DFT results

PET-OMat-S (machine-learned potential) run on LiCs2NF6 (Fm-3m), external pressure of 6 GPa finished: volume = 13.9 Å³ per atom
r2SCAN run on Ga2In5As2Sb5 (R3m), external pressure of 3 GPa finished: volume = 29.8 Å³ per atom
PBEsol run on CoRh5 (P-3m1) finished: volume = 13.1 Å³ per atom
HSE06 run on BaCuSeF (P4/nmm) (remark: doubtful: the cell may not be fully relaxed) finished: volume = 20.4 Å³ per atom